V_Si near the polar-face nitrided SiO2–4H-SiC interface, 5.8 Å into the 4H-SiC from interface 1, the Si face, (0001), of 4H-SiC against nitrided SiO2, at a site bonded to 4 C
functional: r2SCAN meta-GGA
remark: one site in one model; the same calculation in HSE06 missed its lab check
defect level (-1/-2) above EV of 4H-SiC: 1.96 eV